DFT results

Task: estimate the r²SCAN result for Th2Ge (I4/mcm).
Answer: mass density 10.62 g/cm³, E_coh per atom 5.89 eV atom⁻¹ and density of states at the Fermi level 0.60 per eV per atom

Task: estimate the r²SCAN result for ScZn2Sn (P4/mmm).
Answer: mass density 6.70 g/cm³, formation energy with respect to competing phases 13 meV per atom, E_coh per atom 2.94 eV atom⁻¹ and density of states at the Fermi level 0.27 per eV per atom

Task: estimate the r²SCAN result for Bi1 Rh1 Se1 (P2_13, #198).
Answer: mass density 10.19 g/cm³, formation energy with respect to competing phases -103 meV per atom and E_coh per atom 3.89 eV atom⁻¹
In the lab, it shows a density of 10.47 g/cm³ (pyrite type, 298 K, ordered, X-ray density).

Task: estimate the r²SCAN+rVV10 result for I2 Ir1 Th2 (R-3m, #166).
Answer: mass density 8.99 g/cm³, formation energy with respect to competing phases -94 meV per atom, E_coh per atom 5.93 eV atom⁻¹ and density of states at the Fermi level 0.53 per eV per atom

Task: estimate the GGA-PBE result for gadolinium sesquichloride (C2/m, #12).
Answer: mass density 4.89 g/cm³, formation energy with respect to competing phases -28 meV per atom and E_coh per atom 4.22 eV atom⁻¹
Experimentally, Gd2Cl3 (Cm) has a density of 5.21 g/cm³ (single crystal, X-ray density, X-ray diffraction).

Task: estimate the r²SCAN+U result for Cr3 Fe2 O8 (P4_332, #212).
Answer: mass density 4.69 g/cm³, formation energy with respect to competing phases 41 meV per atom and density of states at the Fermi level 0.43 per eV per atom

Task: estimate the GGA-PBE result for Cu3 O6 Sr2 (C2/m, #12).
Answer: mass density 4.74 g/cm³, E_coh per atom 4.40 eV atom⁻¹ and density of states at the Fermi level 0.37 per eV per atom

Q: What does r²SCAN give for Pt2Be (Cmcm)?
A: The mass density is 17.11 g/cm³, the formation energy with respect to competing phases is 40 meV per atom, the E_coh per atom is 5.60 eV atom⁻¹ and the density of states at the Fermi level is 0.47 per eV per atom.

Task: estimate the GGA-PBE result for Pt1 Te1 (R-3m, #166).
Answer: mass density 11.19 g/cm³, formation energy with respect to competing phases -12 meV per atom, E_coh per atom 4.31 eV atom⁻¹ and density of states at the Fermi level 0.48 per eV per atom

Task: estimate the r²SCAN result for Ag1 Te2 (Pa-3, #205).
Answer: mass density 6.98 g/cm³, formation energy with respect to competing phases 11 meV per atom, E_coh per atom 2.51 eV atom⁻¹ and density of states at the Fermi level 0.59 per eV per atom

Q: What does r²SCAN give for Cs2 Cu3 F12 Zr1 (P2_1/m, #11)?
A: The mass density is 4.54 g/cm³, the formation energy with respect to competing phases is -1 meV per atom and the E_coh per atom is 4.39 eV atom⁻¹.

Task: estimate the r²SCAN result for F2 O11 Te4 (C2/c, #15).
Answer: mass density 5.90 g/cm³, formation energy with respect to competing phases -1 meV per atom and E_coh per atom 3.58 eV atom⁻¹